Simulation summary

1. IrCa4O6(11-20) (R-3c): r2SCAN adsorption energy of whole H2 in r2SCAN -0.12 eV
2. sodium neodymium tungstate(112) (I-4): r2SCAN adsorption energy of whole H2 in r2SCAN -0.18 eV
3. Hf3Zr5N8 (R-3m), (01-12) surface: r2SCAN adsorption energy of whole H2 in r2SCAN -0.19 eV
4. Li7Mg6 (R-3m), (11-20) surface: r2SCAN adsorption energy of whole H2 in r2SCAN -0.07 eV
5. Ni7Sc3Si4(112) (C2/m): r2SCAN adsorption energy of whole H2 in r2SCAN -0.42 eV
6. La3PI3(110) (I4_132): r2SCAN adsorption energy of whole H2 in r2SCAN -0.44 eV
7. Al4Ag8Pr(100) (I4/mmm): r2SCAN adsorption energy of whole H2 in r2SCAN -0.15 eV
8. Al2MgSiN4(110) (Pmn2_1): r2SCAN adsorption energy of whole H2 in r2SCAN -0.17 eV
9. PrYMg4 (F-43m), (111) surface: r2SCAN adsorption energy of whole H2 in r2SCAN -0.15 eV
10. Cu3Mo2O9 (Pnma), (101) surface: r2SCAN adsorption energy of whole H2 in r2SCAN -0.10 eV
11. α-zinc orthovanadate(010): r2SCAN adsorption energy of whole H2 in r2SCAN -0.12 eV
12. Ag2SrGeTe4(010) (I222): r2SCAN adsorption energy of whole H2 in r2SCAN -0.06 eV
13. ZnBaB2O5(001) (C2): r2SCAN adsorption energy of whole H2 in r2SCAN -0.09 eV
14. rhombohedral BaTiO3 (R3m), (11-20) surface: r2SCAN adsorption energy of whole H2 in r2SCAN -0.13 eV
15. rutile (titanium dioxide), (110) slab: r2SCAN adsorption energy of whole H2 in r2SCAN -0.16 eV
16. Ti4BN2(001) (P-1): r2SCAN adsorption energy of whole H2 in r2SCAN -0.16 eV
17. Pb3Zr5(0001) (P6_3/mcm): r2SCAN adsorption energy of whole H2 in r2SCAN -0.29 eV
18. sulvanite-type copper tantalum sulfide(100): r2SCAN adsorption energy of whole H2 in r2SCAN -0.72 eV
19. Zn3Ti3C(110) (Fd-3m): r2SCAN adsorption energy of whole H2 in r2SCAN -0.32 eV
20. Ni3Sc2P4(103) (P-4m2): r2SCAN adsorption energy of whole H2 in r2SCAN -0.32 eV
21. BiPr3O6(111) (Ia-3): r2SCAN adsorption energy of whole H2 in r2SCAN -0.10 eV
22. anti-ThCr2Si2-type BiGd2O2(101): r2SCAN adsorption energy of whole H2 in r2SCAN -0.11 eV
23. YRh3 (P63/mmc), (10-10) surface: r2SCAN adsorption energy of whole H2 in r2SCAN -0.17 eV
24. D022 titanium trialuminide(112): r2SCAN adsorption energy of whole H2 in r2SCAN -0.56 eV